Simulation summary

formula & symmetry & theory & remark & calculated E$_{gap}$ [eV] \\
\hline
Cu$_2$GaAlSe$_2$S$_2$ & #5 & DD-RSH-CAM with spin-orbit coupling & - & 2.78 \\
monazite-type LaAsO$_4$ & #14 & HSE06 & - & 6.41 \\
MgHgS2 & P-4m2 & HSE06 & - & 2.09 \\
ZnAlAsSe & #160 & HSE06 & - & 2.43 \\
BaCd$_2$O$_3$ & #71 & HSE06 & - & 1.59 \\
TbCuO$_2$ & #166 & HSE06 & 4f levels left out & 3.87 \\
W$_2$SbAs$_3$O$_{12}$ & #6 & HSE06 & - & 3.36 \\
Y2AsSe & R-3m & r2SCAN & - & 0.00 \\